Computed values

According to SCAN+rVV10, the ZrIrSi(100) surface [Pnma, no. 62] (13.0 Å film) has a mean density of states in a window of roughly ±0.2 eV centred on E_F of 0.612 states/eV per atom.
At the PBEsol level, the Hf3Zr2N4(110) surface [C2/m, no. 12] (12.1 Å film) shows a mean density of states in a window of roughly ±0.2 eV centred on E_F of 0.507 states/eV per atom.
According to LDA, a (110)-oriented film of RhPdZnGa (about 8 Å thick, with Al for the outermost Ga) (remark: doubtful) has a mean density of states in a window of roughly ±0.2 eV centred on E_F of 0.382 states/eV per atom.
According to r2SCAN, the MgLaPt4Al2(11-20) surface [R-3m, no. 166] (8.6 Å film) has a mean density of states in a window of roughly ±0.2 eV centred on E_F of 0.410 states/eV per atom.
According to r2SCAN+rVV10, MgRh4Zn3 [R-3m] has a mean density of states in a window of roughly ±0.2 eV centred on E_F of 0.572 states/eV per atom.
At the PBEsol level, the Ca4AlSn3(101) surface [I4/mcm, no. 140] (5.3 Å film) shows a mean density of states in a window of roughly ±0.2 eV centred on E_F of 0.635 states/eV per atom.
At the PBEsol level, the Mg4NiAu2(10-10) surface [R-3m, no. 166] (6.4 Å film) shows a mean density of states in a window of roughly ±0.2 eV centred on E_F of 0.444 states/eV per atom.
According to r2SCAN, the Sc6Sn2N(111) surface [Fm-3m, no. 225] (20.5 Å film) has a mean density of states in a window of roughly ±0.2 eV centred on E_F of 1.125 states/eV per atom.
At the PBEsol level, the AgZn2Ga(110) surface [P4/mmm, no. 123] (7.2 Å film) shows a mean density of states in a window of roughly ±0.2 eV centred on E_F of 0.289 states/eV per atom.
According to HSE06, Mg4Pt5Al [P4/mmm, no. 123] has a mean density of states in a window of roughly ±0.2 eV centred on E_F of 0.211 states/eV per atom.
According to HSE06, the In3Se4(110) surface [C2/m, no. 12] (11.4 Å film) has a mean density of states in a window of roughly ±0.2 eV centred on E_F of 0.209 states/eV per atom.
At the HSE06 level, the Ti4CoAl3(010) surface [Cm, no. 8] (7.5 Å film) shows a mean density of states in a window of roughly ±0.2 eV centred on E_F of 0.657 states/eV per atom.
According to HSE06, the SrPdNiZn(11-20) surface [R3m, no. 160] (8.5 Å film) has a mean density of states in a window of roughly ±0.2 eV centred on E_F of 0.303 states/eV per atom.
At the PBEsol level, CaZn2Sn2 [I4/mmm, no. 139] shows a mean density of states in a window of roughly ±0.2 eV centred on E_F of 0.216 states/eV per atom.
At the HSE06 level, Sc2IrPt [P4/mmm] (remark: doubtful) shows a mean density of states in a window of roughly ±0.2 eV centred on E_F of 0.351 states/eV per atom.
At the HSE06 level, a (10-10)-oriented film of ScRuIn (about 11 Å thick (on the ordered crystal's own axes), with Ge for the outermost In) shows a mean density of states in a window of roughly ±0.2 eV centred on E_F of 0.502 states/eV per atom.